MnFeB2 (space group Amm2) | DFT (PBEsol) | bulk modulus K 292 GPa
Pd2AgAu (space group P2/m) | DFT-LDA | bulk modulus K 196 GPa
Ni3PtSi8 (space group Pm-3m) | DFT (PBEsol) | bulk modulus K 156 GPa
BaIrNiZn (space group R3m) | MACE-MPA-0 (machine-learned potential) | bulk modulus K 70 GPa
K6OTe2 (space group Fm-3m) | SevenNet-l3i5 (machine-learned potential) | bulk modulus K 14 GPa
CuMg3Zn2 (space group Amm2) | DFT (PBEsol) | bulk modulus K 32 GPa
Gd2AsO2 (space group I4/mmm) | r2SCAN meta-GGA | bulk modulus K 79 GPa
Nb2TaMo3 (space group Cmm2) | PET-OMAD-S (machine-learned potential) | bulk modulus K 201 GPa
BaRh6Si4 (space group P-6m2) | DFT (PBEsol) | bulk modulus K 193 GPa
GaAlNAs (space group P2221) | PET-OMat-S (machine-learned potential) | bulk modulus K 95 GPa
Mg3ZnCd2Cl6 (space group C2/m) | PET-OMat-S (machine-learned potential) | bulk modulus K 5 GPa
FePt2Sb (space group I4/mmm) | SevenNet-l3i5 (machine-learned potential) | bulk modulus K 167 GPa